With HSE06-D3(BJ)//r2SCAN+rVV10, we obtain for the reaction Cl* → Cl(g) (desorption of a radical) at a surface In atom on otherwise clean InAs(110) (a neighbouring As bears nothing, 1.57 nm² cell) (remark: not checked against measurements; its electronic state is in doubt) a desorption energy of 2.29 eV.